DFT results

Q: What does PBEsol give for SnSiGe2 [R3m]?
A: The calculated gap between filled and empty levels is 0.000 eV.

Task: estimate the optB88-vdW result for w-indium nitride.
Answer: calculated gap between filled and empty levels 0.000 eV

Task: estimate the GFN1-xTB (tight binding) result for the neutral V_Ge defect (site 4 of 7) in tin germanide SnGe7 [P3m1] (32-atom cell).
Answer: calculated gap between filled and empty levels 0.000 eV

Task: estimate the HSE06 result for the neutral V_As defect (site 3 of 4) in Ga4AlPAs4 [P1] (30-atom cell) (remark: doubtful: the step to a band edge, which was taken from another method's bands, may not hold here).
Answer: calculated gap between filled and empty levels 0.000 eV

Task: estimate the PBEsol result for BiSb3Se6 [Cm].
Answer: calculated gap between filled and empty levels 0.081 eV

Task: estimate the PBEsol result for Ag substituting for Sr in rock-salt SrO [Fm-3m] (6.25% Ag).
Answer: calculated gap between filled and empty levels 0.000 eV

Q: What does LDA give for the Al_Cd defect (next to 3 Se and 1 Te) in Cd4SSeTe2 [R3m] (1 in 16)?
A: The calculated gap between filled and empty levels is 0.000 eV.

Q: What does vdW-DF-cx give for Bi substituting for Te (site 4 of 4) in WMoTe4 [P-3m1] (12.5% Bi)?
A: The calculated gap between filled and empty levels is 0.000 eV.

Task: estimate the PBE+D3 result for the Pb_Ga defect (site 2 of 4) in Ga4TeSe2S [P3m1] (1 in 16) (remark: doubtful: the moment doesn't fit the electron count, so bands are partly filled on this k-mesh).
Answer: calculated gap between filled and empty levels 0.000 eV

Q: What does LDA give for the neutral Cu_i defect in GeBiSbS4 [R3m] (28-atom cell)?
A: The calculated gap between filled and empty levels is 0.000 eV and the calculated widest gap near the Fermi level is 0.255 eV.

Task: estimate the PW91 result for the Ga_Si defect (site 4 of 5) in SiGe [Cm] (1 in 15).
Answer: calculated gap between filled and empty levels 0.000 eV

Task: estimate the PBE result for the neutral V_Cd defect in BeCdSi2P4 [I-4] (32-atom cell).
Answer: calculated gap between filled and empty levels 0.000 eV